Computed values

r²SCAN gives V_O containing one H in a-InGaZnO4 (H attached to both Zn (1.66 Å) and Ga (1.71 Å), 2.44 Å from the closest O, charge state q = -1) (remark: a learned potential made the glass; this method's wavenumbers just missed their lab check) a highest H vibrational frequency in the harmonic approximation of 1806 cm^-1 and a QB(H) of -0.48 e.